DFT results

With HSE, we obtain for the (11-20) surface of ScZnAlO4 (space group #160) (8.0 Å film) an E_vac − E_CBM of 2.2 eV.
Calculations on the (0001) surface of beta-Si3N4 (7.3 Å film) with LDA yield an E_vac − E_CBM of 4.1 eV. In the lab, Si3N4 (amorphous) shows an electron affinity of 2 eV.
Calculations on the (110) surface of chalcopyrite AgInS2 (8.2 Å film) with GGA-PBEsol yield an E_vac − E_CBM of 4.6 eV.
With GGA-PBEsol, we obtain for a (010) film of ordered Mg0.5Zn0.5O (about 11 Å thick ({10-10} on the underlying hexagonal axes)) an E_vac − E_CBM of 3.5 eV.
Calculations on a (11-20) film of InGaNAs (about 8 Å thick (on the ordered crystal's own axes), with Sb for the outermost As) with PBE+D3 yield an E_vac − E_CBM of 4.4 eV.
With LDA, we obtain for a sheet of Hf2ZrSe6 (space group #162) (2 layers) an E_vac − E_CBM of 5.4 eV.
With PBE0@PBE, we obtain for the (0001) surface of SiGe (space group R-3m) (6.5 Å film, hydrogen-capped) an E_vac − E_CBM of 2.8 eV.
Calculations on the (11-20) surface of GaAlAsSb (space group #156) (8.4 Å film) with r²SCAN yield an E_vac − E_CBM of 3.9 eV.